{"compound": "Fe3SnC", "space_group": "Pm-3m", "method": "PBEsol+DMFT", "largest lasting magnetic moment of any d shell in the paramagnetic regime [μ_B]": 0.637, "highest instantaneous on-site magnetic moment of the d electrons [μ_B]": 1.826}
{"compound": "Fe-Ir-Al compound FeIr4Al3", "space_group": "P4/mmm", "method": "TASK", "electronic DOS in a window of about ±0.4 eV centered on the Fermi energy [states/eV per atom]": 0.484, "spin polarization around the Fermi energy [%]": -42.86, "maximum site-projected spin moment [μ_B]": 3.608}
{"compound": "hexagonal InO3Y", "space_group": "P63cm", "system": "Cu(In), 1 out of 6", "method": "hybrid DFT (HSE06)", "lattice parameter a [Å]": 6.263, "unit cell dimension c [Å]": 12.03, "doped-site bond distance d_avg, averaged over the 5 nearest neighbours [Å]": 1.966, "relative variation of the volume per atom [%]": -2.223}
{"compound": "Fe-Co compound Fe4Co3", "system": "(001) thin film, thickness ≈ 10 Å, indexed as {100} in the underlying cubic cell", "method": "PBEsol+SOC", "total magnetic moment per atom [Bohr magnetons per atom]": 2.4}